Simulation summary

| Compound | Case | Functional | Remark | Result |
|---|---|---|---|---|
| a-HfO₂ (6.7 OH/nm²) | reaction O-H* + Hf(NEtMe)4 → O-Hf(NEtMe)3* + HNEtMe (Hf(NEtMe)4 = tetrakis(ethylmethylamido)hafnium) at a full inhibitor layer of bis(dimethylamino)dimethylsilane (bound by SiMe2(NMe2)2 + H* → SiC4H12N* + C2H7N; 1.7 per nm²), surface cell area 1.19 nm², p = 10 Pa | transition-state theory on HSE06-D3(BJ)//r2SCAN+rVV10 | not checked against measurements; a surface atom is drawn up, over an unknown barrier; an unconfirmed saddle; one patch of a glass that a learned potential made; with estimated vibrations | log₁₀ of the net reaction rate per surface site (s⁻¹) at 150 °C, side reactions ignored -14.2; log₁₀ of the net reaction rate per surface site (s⁻¹) at 250 °C, side reactions ignored -12.6; log₁₀ of the net reaction rate per surface site (s⁻¹) at 350 °C, side reactions ignored -11.4 |
| bare TiN(100) surface | reaction [C8H17S]* + Ru(tmm)(CO)3 → [C8H17S]Ru(tmm)(CO)2* + CO (Ru(tmm)(CO)3 = tricarbonyl(trimethylenemethane)ruthenium) at a full inhibitor layer of 1-octanethiol (bound by OctSH → C8H17S* + ½ H2; 5.6 per nm²), surface cell area 1.78 nm², p = 10 Pa | transition-state theory on optB88-vdW//r2SCAN+rVV10 | not checked against measurements; a structure isn't fully relaxed; from a constrained structure, not a true saddle; the final products' energy is unknown; with estimated vibrations | log₁₀ of the net reaction rate per surface site (s⁻¹) at 150 °C, side reactions ignored -139.7; log₁₀ of the net reaction rate per surface site (s⁻¹) at 250 °C, side reactions ignored -113.5; log₁₀ of the net reaction rate per surface site (s⁻¹) at 350 °C, side reactions ignored -95.6 |
| clean ruthenium (101̄0) surface | reaction Hf(NMe2)4 → C8H23HfN4* + H* (by C-H scission; Hf(NMe2)4 = tetrakis(dimethylamido)hafnium), surface cell area 0.92 nm², p = 10 Pa | transition-state theory on r2SCAN+rVV10 | this method missed its lab check on sticking probabilities; crowded by its periodic images; its electronic state is in doubt; r2SCAN+rVV10's magnetism here may be an artefact | log₁₀ of the net reaction rate per surface site (s⁻¹) at 150 °C, side reactions ignored 4.1; log₁₀ of the net reaction rate per surface site (s⁻¹) at 250 °C, side reactions ignored 4.1; log₁₀ of the net reaction rate per surface site (s⁻¹) at 350 °C, side reactions ignored 4.0; log₁₀ of the net reaction rate per surface site (s⁻¹) at 450 °C, side reactions ignored 4.0 |
| a-SiO₂ (4.1 OH/nm²) | reaction O-H* + Ru(PhEt)(Et-chd) → O-Ru(PhEt)(Et-chd·H)* (Ru(PhEt)(Et-chd) = (1-ethyl-1,4-cyclohexadiene)(ethylbenzene)ruthenium) at a full inhibitor layer of trimethoxy(propyl)silane (bound by Si(nPr)(OMe)3 + H* → SiC5H13O2* + CH4O; 2.8 per nm²), surface cell area 1.45 nm², p = 10 Pa | transition-state theory on rev-vdW-DF2//r2SCAN+rVV10 | not checked against measurements; a structure isn't fully relaxed; from a constrained structure, not a true saddle; one patch of a glass that a learned potential made; the slab has a lower form; with estimated vibrations | log10 k_fwd (k_fwd in s⁻¹, adsorbed reactant) at 250 °C -49.9 |